Simulation summary

crystal & symmetry & theory & remark & result \\
\hline
FeRuZn$_6$ & Cmcm & DFT (PBEsol) & not the ground state & D$_{calc}$ 8.761 g cm⁻³; average nearest-neighbour interatomic distance 2.595 angstrom; a-axis length 5.215 angstrom; cell parameter along the b axis 15.34 angstrom; c lattice constant 5.207 angstrom; mean Ru–neighbor distance (12 nearest neighbors) 2.644 angstrom \\
Bi3GaS3Te2Se & Pm & r2SCAN+rVV10 & - & D$_{calc}$ 6.514 g cm⁻³; average nearest-neighbour interatomic distance 2.648 angstrom; a-axis length 7.015 angstrom; cell parameter along the b axis 4.079 angstrom; c lattice constant 10.45 angstrom; conventional unit-cell parameter β 106.0 ° \\
SrLa$_2$Al$_2$Ge$_4$ & Cm & r2SCAN meta-GGA & - & D$_{calc}$ 5.571 g cm⁻³; average nearest-neighbour interatomic distance 2.736 angstrom; a-axis length 11.96 angstrom; cell parameter along the b axis 4.259 angstrom; c lattice constant 8.910 angstrom; conventional unit-cell parameter β 111.1 ° \\
Pd10SeS & P-1 & r2SCAN meta-GGA & - & D$_{calc}$ 10.75 g cm⁻³; average nearest-neighbour interatomic distance 2.483 angstrom; a-axis length 5.035 angstrom; cell parameter along the b axis 5.337 angstrom; c lattice constant 6.976 angstrom; mean Se–neighbor distance (8 nearest neighbors) 2.599 angstrom \\
In4AlP3SbAs & Cm & HSE06 hybrid DFT & - & D$_{calc}$ 4.823 g cm⁻³; average nearest-neighbour interatomic distance 2.532 angstrom; a-axis length 22.00 angstrom; cell parameter along the b axis 4.214 angstrom; c lattice constant 5.982 angstrom; conventional unit-cell parameter β 105.6 ° \\
BaAg$_2$O$_2$ & I4$_1$/amd & r2SCAN meta-GGA & - & D$_{calc}$ 6.901 g cm⁻³; average nearest-neighbour interatomic distance 2.178 angstrom; a-axis length 5.856 angstrom; c lattice constant 10.81 angstrom; mean Ag–neighbor distance (2 nearest neighbors) 2.077 angstrom \\
Ag4Hg2SeSI4 & Cm & r2SCAN meta-GGA & - & D$_{calc}$ 6.194 g cm⁻³; average nearest-neighbour interatomic distance 2.621 angstrom; a-axis length 7.604 angstrom; cell parameter along the b axis 14.05 angstrom; c lattice constant 7.282 angstrom; conventional unit-cell parameter β 90.09 ° \\
Pd$_6$Au$_4$MgAl & Amm2 & r2SCAN meta-GGA & - & D$_{calc}$ 12.97 g cm⁻³; average nearest-neighbour interatomic distance 2.683 angstrom; a-axis length 7.181 angstrom; cell parameter along the b axis 4.189 angstrom; c lattice constant 12.58 angstrom; mean Al–neighbor distance (12 nearest neighbors) 2.765 angstrom \\
ordered GaSe$_{0.75}$S$_{0.25}$ & Cm & rev-vdW-DF2 & - & D$_{calc}$ 4.694 g cm⁻³; average nearest-neighbour interatomic distance 2.431 angstrom; a-axis length 32.62 angstrom; cell parameter along the b axis 3.744 angstrom; c lattice constant 6.478 angstrom; conventional unit-cell parameter β 101.4 ° \\
Mn$_2$NbGe & Ama2 & DFT (PBEsol) & - & D$_{calc}$ 8.867 g cm⁻³; average nearest-neighbour interatomic distance 2.380 angstrom; a-axis length 4.713 angstrom; cell parameter along the b axis 6.590 angstrom; c lattice constant 6.642 angstrom; mean Mn–neighbor distance (14 nearest neighbors) 2.726 angstrom \\
triclinic ordered Al$_{0.125}$In$_{0.125}$Ga$_{0.75}$Te$_{0.5}$Se$_{0.5}$ & P1, No. 1 & HSE06+D3 & - & D$_{calc}$ 5.006 g cm⁻³; average nearest-neighbour interatomic distance 2.528 angstrom; a-axis length 7.902 angstrom; cell parameter along the b axis 7.907 angstrom; c lattice constant 8.803 angstrom; mean In–neighbor distance (4 nearest neighbors) 2.721 angstrom \\
ordered K$_{1.75}$Li$_{0.25}$O & P$\bar{4}$3m & HSE06 hybrid DFT & - & D$_{calc}$ 2.348 g cm⁻³; average nearest-neighbour interatomic distance 2.666 angstrom; a-axis length 6.247 angstrom; mean Li–neighbor distance (4 nearest neighbors) 2.585 angstrom; mean K–neighbor distance (4 nearest neighbors) 2.724 angstrom \\